[transition-state theory on optB88-vdW//r2SCAN+rVV10] amorphous HfO2 with 6.7 OH per nm², reaction Hf(NEtMe)4 → HfC12H32N4(H)* (in which the surface's O-H bond parts, with what it took from the surface in brackets; Hf(NEtMe)4 = tetrakis(ethylmethylamido)hafnium) at a full inhibitor layer of butanethiol (bound by BuSH + OH* → C4H9S* + H2O; 3.3 per nm²), 1.19 nm² cell, gas at 10 Pa (remark: not checked against measurements; from a constrained structure, not a true saddle; one patch of a glass that a learned potential made; the product can fall back, so it assumes a further step that takes 1 s; the top may be a constrained point on the way into the layer; with estimated vibrations): log10 of the net rate per site in s⁻¹, ignoring competing reactions (150 °C) = -1.2, log10 of the net rate per site in s⁻¹, ignoring competing reactions (250 °C) = -4.1, log10 of the net rate per site in s⁻¹, ignoring competing reactions (350 °C) = -6.7
[transition-state theory on r2SCAN+rVV10] amorphous SiO2 surface with an OH density of 4.1 nm⁻², reaction [C2H5O]* + MoO2Cl2 → Cl* + [C2H5O]MoO2Cl at a full inhibitor layer of ethanol (bound by EtOH + OH* → C2H5O* + H2O; 3.4 per nm²), 1.45 nm² periodic slab, gas held at 10 Pa (remark: not checked against measurements; an unconfirmed saddle; one patch of a glass that a learned potential made; the slab has a lower form; with estimated vibrations): log10 of the net rate per site in s⁻¹, ignoring competing reactions (250 °C) = -6.4, log10 of the net rate per site in s⁻¹, ignoring competing reactions (400 °C) = -5.2, log10 of the net rate per site in s⁻¹, ignoring competing reactions (550 °C) = -4.4
[transition-state theory on HSE06-D3(BJ)//r2SCAN+rVV10] amorphous Ta2O5 with 4.7 OH per nm², reaction O-H* + Mo(NtBu)2(NMe2)2 → O-Mo(NtBu)2(NMe2)* + HNMe2 (Mo(NtBu)2(NMe2)2 = bis(tert-butylimido)bis(dimethylamido)molybdenum), 1.27 nm² cell, gas at 10 Pa (remark: r2SCAN+rVV10 missed its lab check on sticking probabilities; a lower, reacted state exists; an upper limit; crowded by its periodic images; no saddle was found; one patch of a glass that a learned potential made; the slab has a lower form): log10 of the net rate per site in s⁻¹, ignoring competing reactions (150 °C) = 4.2, log10 of the net rate per site in s⁻¹, ignoring competing reactions (250 °C) = 4.1, log10 of the net rate per site in s⁻¹, ignoring competing reactions (350 °C) = 4.1, log10 of the net rate per site in s⁻¹, ignoring competing reactions (450 °C) = 4.0
[transition-state theory on optB88-vdW//r2SCAN+rVV10] pristine W(110), reaction Mo(cht)(CO)3 → Mo(cht)(CO)2* + CO* (Mo(cht)(CO)3 = tricarbonyl(cycloheptatriene)molybdenum) at a full inhibitor layer of bis(dimethylamino)dimethylsilane (bound by SiMe2(NMe2)2 → SiC4H12N* + C2H6N*; 1.3 per nm²), 1.48 nm² periodic slab, gas held at 10 Pa (remark: not checked against measurements; a spectator ligand has slipped on or left its metal; from a constrained structure, not a true saddle; the inhibitors move aside, over an unknown barrier; the rate leaves out the wait in a deeper state, so may be far too fast; the top may be a constrained point on the way into the layer; with estimated vibrations): log10 of the net rate per site in s⁻¹, ignoring competing reactions (150 °C) = -19.6, log10 of the net rate per site in s⁻¹, ignoring competing reactions (250 °C) = -16.8, log10 of the net rate per site in s⁻¹, ignoring competing reactions (350 °C) = -14.8
[transition-state theory on rev-vdW-DF2//r2SCAN+rVV10] β-Si3N4(0001) with 6.0 OH and 6.0 NH per nm², reaction N-H* + Hf(NMe2)4 → N-Hf(NMe2)3* + HNMe2 (Hf(NMe2)4 = tetrakis(dimethylamido)hafnium) at a full inhibitor layer of (dimethylamino)trimethylsilane (bound by SiMe3(NMe2) + H* → SiC3H9* + C2H7N; 2.0 per nm²), less one molecule per cell,, 1.50 nm² cell, gas at 10 Pa (remark: not checked against measurements; an unconfirmed saddle; other bonds change too; the slab has a lower form; with estimated vibrations): log10 of the net rate per site in s⁻¹, ignoring competing reactions (150 °C) = -6.3, log10 of the net rate per site in s⁻¹, ignoring competing reactions (250 °C) = -5.6, log10 of the net rate per site in s⁻¹, ignoring competing reactions (350 °C) = -5.2
[transition-state theory on HSE06-D3(BJ)//r2SCAN+rVV10] hydroxylated m-ZrO2(-111) surface (4.5 bridging OH/nm²), reaction O-H* + HfCp(OMe)3 → O-Hf(C5H5)(OMe)2* + MeOH (HfCp(OMe)3 = (cyclopentadienyl)trimethoxohafnium), 1.33 nm² periodic slab, gas held at 10 Pa (remark: r2SCAN+rVV10 missed its lab check on sticking probabilities; a lower path may exist; includes a rearrangement of the surface; with estimated vibrations): log10 of the net rate per site in s⁻¹, ignoring competing reactions (150 °C) = -0.8, log10 of the net rate per site in s⁻¹, ignoring competing reactions (250 °C) = 1.6, log10 of the net rate per site in s⁻¹, ignoring competing reactions (350 °C) = 3.1, log10 of the net rate per site in s⁻¹, ignoring competing reactions (450 °C) = 3.9
[transition-state theory on r2SCAN+rVV10] pristine Ru(0001), reaction Ru(C6H6)(chd) → Ru(chd)* + C6H6* (Ru(C6H6)(chd) = (benzene)(1,3-cyclohexadiene)ruthenium) at a full inhibitor layer of (dimethylamino)trimethylsilane (bound by SiMe3(NMe2) → SiC5H14N* + ½ H2; 1.9 per nm²), 1.57 nm² periodic slab, gas held at 10 Pa (remark: not checked against measurements; from a constrained structure, not a true saddle; the inhibitors move aside, over an unknown barrier; the product can fall back, so it assumes a further step that takes 1 s; the top may be a constrained point on the way into the layer; with estimated vibrations): log10 of the net rate per site in s⁻¹, ignoring competing reactions (150 °C) = -0.2, log10 of the net rate per site in s⁻¹, ignoring competing reactions (250 °C) = -2.7, log10 of the net rate per site in s⁻¹, ignoring competing reactions (350 °C) = -4.6
[transition-state theory on optB88-vdW//r2SCAN+rVV10] bare TiN(100), reaction Ru(tmm)(CO)3 → Ru(tmm)(CO)2* + CO* (Ru(tmm)(CO)3 = tricarbonyl(trimethylenemethane)ruthenium) at a full inhibitor layer of hexanethiol (bound by HexSH → C6H13S* + ½ H2; 5.6 per nm²), less one molecule per cell,, 1.78 nm² cell, gas at 10 Pa (remark: not checked against measurements; a higher saddle may lie on the way; from a constrained structure, not a true saddle; its electronic state is in doubt; the product can fall back, so it assumes a further step that takes 1 s; with estimated vibrations): log10 of the net rate per site in s⁻¹, ignoring competing reactions (150 °C) = -30.9, log10 of the net rate per site in s⁻¹, ignoring competing reactions (250 °C) = -27.6, log10 of the net rate per site in s⁻¹, ignoring competing reactions (350 °C) = -25.3